DFT results

[HSE06] MgPbSSe [P-6m2], (11-20) surface, 6.0 Å film: calculated smallest direct gap = 1.179 eV
[HSE06+D3] HfAg₂Cl₆ [P3̄1m, #162], nanosheet, number of layers: 1: calculated smallest direct gap = 4.273 eV
[rVV10] PtSn₂Hf₂Se₁₀ [Cm, #8]: calculated smallest direct gap = 0.744 eV
[HSE06] HgCd₄Se₂Te₃ [R3m, #160], (010) slab, 6.7 Å thick: calculated smallest direct gap = 2.027 eV